a single Ir adatom on Ir(111) with Ta in a quarter of its top layer by r²SCAN+rVV10 (remark: the added element's arrangement is assumed) -> closest Ir separation at the diffusion saddle point (lowest-barrier hop) 2.42 Å, transition-state height above the clean surface's topmost atom, for the lowest-barrier hop 1.86 Å, Bader partial charge at the lowest-barrier hop's transition state -0.21 e, abs(m_s) of the adatom from Hirshfeld partitioning, saddle point of the lowest-barrier hop 1.25 μB
amorphous indium gallium zinc oxide with an atomic ratio of In:Ga:Zn = 4:2:3, In atom (bonded to 6 O; to 5 O without the defect; 2.05 Å from the defect) at an O vacancy (charge +2; the missing O was bonded to 3 In and 1 Ga; nearest metals In at 2.0 Å, In at 2.4 Å, In at 2.7 Å, Ga at 2.9 Å and In at 3.2 Å) by DFT-r2SCAN (remark: not checked against measurements; a learned potential made the glass; without the cell's charged background, about 0.2 eV higher per unit of positive charge; with the core hole its sign may differ) -> initial-state In 1s core-level binding energy shift relative to the In average in the defect-free film -0.08 eV, initial-state ΔBE(In 1s) vs. the same atom without the defect 0.01 eV
amorphous HfO2 with 6.7 OH groups/nm², F atom (bonded to C, and to Hf of the surface) of intact adsorbed hexafluoroacetylacetone (enol), 0.84 nm⁻² coverage by HSE06 ΔSCF on r²SCAN+rVV10 geometries (remark: not checked against measurements; one small patch, and a learned potential made the glass; at best metastable, as a reacted form is lower; a bond of the surface opens) -> F 1s BE shift (ref. C-bonded F in Hhfac gas, 1.32 Å from its non-H neighbor) -1.21 eV
slab model of the orthorhombic Pca21 ZrO2 (101) surface (free-standing, 8 cation layers), polarization along c, NH3 adsorbed on both sides, 3 per side per 37 Å² surface cell by r²SCAN+rVV10 (remark: not checked against measurements; includes the effect of the field from its faces' net charge; it may have no barrier to the lower form; only metastable) -> slab energy in excess of the bulk crystal and free NH3 at 0 K, divided by the total area of both surfaces 0.652 J/m², relative energy (references: bulk monoclinic P21/c and free NH3, 0 K) 223.4 meV per cation, binding energy per adsorbed NH3 relative to the pristine film (negative for favorable binding) -1.150 eV, E_rel with respect to the lowest minimum located for this film 53 meV per cation
gaseous Ru(C2H4)(CO), name: carbonyl(ethylene)ruthenium by ωB97M-V//ωB97X-D3(BJ) (remark: a ground state's spin is unsure) -> multiplicity of the most stable spin state 1
Si(100)-2×1:H, with a single H on every dimer atom, reaction Si-H* + Hf(MeCp)2Me2 → Si-Hf(MeCp)2Me* + CH4 (Hf(MeCp)2Me2 = dimethylbis(methylcyclopentadienyl)hafnium), lateral cell area 1.18 nm², under 10 Pa of gas by transition-state theory on HSE06-D3(BJ)//r²SCAN+rVV10 (remark: r2SCAN+rVV10 missed its lab check on sticking probabilities) -> decadic logarithm of the reverse reaction rate constant, k in s⁻¹, at 250 °C -7.5, log10 of the reaction probability per surface collision at 250 °C -8.9
CH2CCH2* → CH2CCH* + H* on the Si-terminated NiSi2(111) surface by harmonic transition-state theory on rev-vdW-DF2 (remark: this method missed its lab check on barriers) -> log10(k_f/s⁻¹) at 200 °C -2.0, log10(k_f/s⁻¹) at 300 °C 0.6, log10(k_f/s⁻¹) at 400 °C 2.5, log10 k_b (s⁻¹ per site, unit coverages) at 300 °C 6.3, log10 of the reaction probability per gas-surface collision at 300 °C -0.5
amorphous indium-gallium oxide (1:1 In:Ga), O atom (bonded to 1 In and 2 Ga; 3.57 Å from the defect) at interstitial H (charge +1; as a hydroxyl; nearest metals In at 2.7 Å, In at 2.7 Å, In at 2.9 Å, Ga at 2.9 Å and In at 3.0 Å) by DFT-r2SCAN (remark: not checked against measurements; a learned potential made the glass; without the cell's charged background, about 0.2 eV higher per unit of positive charge; with the core hole its sign may differ) -> initial-state O 1s core-level binding energy shift relative to the O average in the defect-free film -0.02 eV, initial-state ΔBE(O 1s) vs. the same atom without the defect 0.04 eV